Within DFT-PBEsol, HfZr2BC (C2/c) (remark: doubtful: it relaxed to a cell whose proportions differ from the given one's by over 8%) is found to have a near-Fermi-level density of states (DOS, window half-width ≈ 0.4 eV) of 0.547 states/eV per atom, a Hill-averaged shear modulus G_H of 98.62 GPa, a VRH Young's modulus of 244.1 GPa, a maximum zone-centre phonon frequency ω_max of the modelled cell of 600.1 1/cm, an enthalpy of mixing ΔH_mix from the Immm end members HfZr2C2 and HfZr2B2 of -0.315 meV per atom and a polycrystalline Poisson's ratio ν (Hill average) of 0.237.
monoclinic VTaTiC2 (No. 5) was studied in DFT-HSE06, where its calculated band gap equals 0.00 eV.
Within WC, rhombohedral SnLa2SrO6 (No. 148) ([11-20] axis strained uniaxially by -4.5%) is found to have a calculated E_g (direct) of 4.068 eV.
rhombohedral PtTa (No. 166) was studied in DFT-r2SCAN, where its resistivity ρ at 300 K equals 11.3 micro-ohm cm.
Within DFT-r2SCAN, rhombohedral Ta2Ba3O8 (No. 166) is found to have a mass density of 6.589 g/cc, a mean nearest-neighbour (NN) spacing of 2.031 Å, a lattice parameter along the a axis of 6.074 Å, a lattice parameter c of 21.34 Å and an avg. distance from Ta to its 4 NNs of 1.850 Å.
Within r2SCAN+SOC, monoclinic Sr4P3N (No. 8) (remark: doubtful: the cell and its end members may not have kept one structure) is found to have an enthalpy of mixing ΔH_mix from the C2/m end members SrN and SrP of 14.41 meV per atom.
triclinic AgNbTaCl12 (No. 1) was studied in r2SCAN+D3(BJ), where its formation enthalpy equals -1.36 eV atom⁻¹.
SnHf2N MAX phase was studied in TM, where its formation enthalpy equals -1.19 eV atom⁻¹.